Computed values

[HSE06 on r²SCAN geometries] glassy InGaZnO4, O atom (bonded to 1 In, 2 Ga and 1 Zn; 3.76 Å from the defect) at an O vacancy (charge 0; the missing O was bonded to 1 In, 1 Ga and 1 Zn; nearest metals In at 1.8 Å, Zn at 1.9 Å, Ga at 2.3 Å, In at 2.9 Å and In at 3.5 Å) (remark: such values missed their lab check; a learned potential made the glass): C_Q(¹⁷O) = -3.40 MHz
[RPBE-D3//r²SCAN+rVV10] BuPO3H2 adsorbed on amorphous HfO2 with 6.7 OH per nm², coverage 0.42 per nm², intact (remark: not checked against measurements; one small patch, and a learned potential made the glass; at best metastable, as a reacted form is lower in r2SCAN+rVV10): E_slab+ads − E_slab − E_ads,free = -1.61 eV
[LAK on r²SCAN geometries] In-Ga-Zn oxide (amorphous, 1:1:2 metal atomic ratio), O atom (bonded to 3 In and 1 Zn at 2.07 to 2.24 Å), sample 5, generated by quenching, no defect introduced (remark: such values missed their lab check; a learned potential made the glass): C_Q(¹⁷O) = -2.47 MHz
[r²SCAN+rVV10] otherwise H-terminated Si(110), band of the bend of SiH bonded to Ge and two Si (mixed with the bend of SiH bonded to three Si; 2 modes per cell) at the reacting site after the step SiH2Cl2(g) → SiHCl2* + H* (at two bonded surface atoms (bare Ge and bare Ge)), slab model with a cell area of 1.3 nm² (remark: not checked against measurements; this method's intensities are noisy on Si and Ge, and weak ones by twofold or more; the product may have lower forms): infrared band strength per cell for out-of-plane polarisation = 2.4 km/mol
[PBEsol] wurtzite AlN with Ca on 16.7% of the cation sites and Zr on 16.7% of the cation sites, (0001) film at +1% biaxial strain, one quasi-random Al32Ca8Zr8N48 cell (remark: the same calculation in r2SCAN+rVV10 missed its lab check): optical dielectric constant normal to the c-axis = 5.62, electronic dielectric constant along [0001] = 5.83
[r²SCAN ΔSCF on r²SCAN+rVV10 geometries] clean Cu(111), surface Cu atom (bonded to 9 Cu, and to N of the adsorbate; 0.1 Å above the adsorbate-free surface's top heavy atom; one of 3 alike) beside intact adsorbed NO, coverage 1.14 × 10¹⁴ cm⁻²: Cu 2p3/2 binding energy (referenced to the Fermi level, calibrated to one measured line) = 932.80 eV, Cu 2p3/2 chemical shift referenced to the substrate's own Cu 2p3/2 line = -0.01 eV, initial-state contribution to the Cu 2p3/2 core-level shift relative to the substrate peak = 0.17 eV, core-hole screening contribution to the Cu 2p3/2 BE shift relative to the substrate signal = -0.18 eV
[transition-state theory on optB88-vdW//r²SCAN+rVV10] clean W(110), bis(ethylbenzene)molybdenum adsorbed on a full inhibitor layer of trimethoxy(propyl)silane (bound by Si(nPr)(OMe)3 → SiC5H13O2* + CH2O* + ½ H2; 2.0 per nm²), less one molecule per cell,, supercell area 1.48 nm², p_gas = 10 Pa (remark: not checked against measurements; the reference layer relaxed to a lower form; with estimated vibrations): log10(equilibrium coverage) of the molecularly adsorbed species at 250 °C, as a fraction of sites and with reactions neglected = -3.2
[r²SCAN + spin-orbit coupling] La2TeI2 (R-3m), structure optimized with r2SCAN (remark: without dispersion, so weakly bound layers or chains may lie too far apart): a-axis ρ₀λ figure of merit in the constant-mean-free-path approximation = 24.6 ×10⁻¹⁶ Ω m², ρ₀λ product along c (constant mean free path approximation) = 7650 ×10⁻¹⁶ Ω m², resistivity-mean free path product ρλ in the constant-λ approximation (from the orientationally averaged conductivity) = 36.8 ×10⁻¹⁶ Ω m²